According to r2SCAN on r2SCAN+rVV10 geometries, an m-HfO$_2$ (111) slab in vacuum (P21/c, 5 cation layers) (double-sided HCl adsorption, 1 per side per 49 Å² cell) (remark: not checked against measurements) has a surface energy (mean of both faces, relative to the crystal and free HCl at 0 K) of 0.85 J/m2, an energy relative to the bulk monoclinic (P21/c) phase and free HCl at 0 K of 256.9 meV per cation and an energy change from the bare film (per HCl taken up, negative if favorable) of -1.941 eV.
At the r2SCAN+rVV10 level, an isolated slab with 2 metal-atom layers built from bulk non-polar Pbcn Hf$_{0.5}$Zr$_{0.5}$O$_2$ in the (010) orientation (pristine surface, alternating planes of hafnium and zirconium, indexed using lattice parameters 4.9, 5.7 and 5.2 Å) (remark: not checked against measurements; it may have no barrier to the lower form; only metastable) shows a surface energy (mean of both faces) of 2.73 J/m2, an energy relative to the bulk monoclinic (P21/c) phase of 2325.1 meV per cation, an energy above the lowest structure found for this film of 957 meV per cation and a magnitude of the difference between its faces' vacuum levels of 0.28 eV.
According to LDA on r2SCAN+rVV10 geometries, an m-ZrO$_2$ (100) slab in vacuum (P21/c, 6 cation layers) (pristine surfaces, ε$_{biaxial}$ = +3%) (remark: not checked against measurements) has a surface energy (mean of both faces, relative to the equally strained crystal) of 1.70 J/m2, an energy relative to the bulk monoclinic (P21/c) phase without strain of 632.1 meV per cation, an energy of the equally strained crystal that it was cut from relative to the bulk monoclinic (P21/c) phase without strain of 113.1 meV per cation and a magnitude of the difference between its faces' vacuum levels of 0.00 eV.